ordered Sn₀.₂₅Si₀.₇₅C (P4̄3m, #215), -3.6% uniaxial deformation along [111], cell otherwise fixed; MACE-MPA-0 (machine-learned potential); strain energy: 18.65 meV/atom; longitudinal stress in uniaxial tension (+) or compression (−): -14.69 GPa